Calculated properties

Formula & Symmetry & Theory & Shear modulus [GPa] & Young's modulus [GPa] \\
\hline
barium bismuth oxide BaBi2O4 & C2/m, No. 12 & r2SCAN+rVV10 & 19 & 46 \\